Within PBEsol, from the optical spectrum, Li$_{4}$CuZnSi$_{2}$ (P$\bar{4}$m2) (wavelength: 633, thickness: 10) is found to have a plasma energy of the free electrons of 5.51 eV.
Cs$_{2}$HgGe$_{2}$ (C2/m) was studied in r²SCAN+rVV10, where its formation energy equals -0.10 eV per atom.
Nb$_{6}$IrSi (Pmna) was studied in r2SCAN, where its shear modulus equals 98 GPa and its Young's modulus equals 254 GPa.
Within r²SCAN+rVV10, BiSbTe$_{3}$ (P2/m) is found to have a formation energy of -0.20 eV per atom.
Li$_{4}$In$_{7}$AlGe$_{4}$Sb$_{4}$ (P3m1) was studied in r²SCAN+rVV10, where its formation energy equals -0.23 eV per atom.
Cs$_{2}$(NO$_{3}$)Br (Pnma) was studied in DD-r²SCANH with spin-orbit coupling, where its excess of the least direct gap over the band gap by DD-r2SCANH equals 0.00 eV.
Within r²SCAN+rVV10, the (001) surface of SO2Cl2 (Fdd2) (remark: may be polar) is found to have a surface energy of 0.21 J/m².
Within r2SCAN, the (110) face of SnGe$_{3}$B$_{12}$ (Ima2) is found to have a work function of 4.42 eV.